Calculated properties

## ring-opening reaction of cyclo[C(C)CHCHCHCH]* to adsorbed CHCHCHCHCC over Rh(100)
RPBE//rev-vdW-DF2 results
remark: not checked against measurements
reaction energy (each species adsorbed separately): 0.13 eV

## the reaction H2* + F* → HF* + H* on Ir(211) precovered with 14.6 F per nm², 1.09 nm² cell
optB88-vdW//rev-vdW-DF2 results
remark: not checked against measurements; the layer rearranges into a higher form than its reference, and a lower one may exist; an adsorbed state may be short-lived; the layer rearranges into a lower form than its reference; the layer has a lower arrangement that the search missed
reaction energy (each species adsorbed separately): -1.52 eV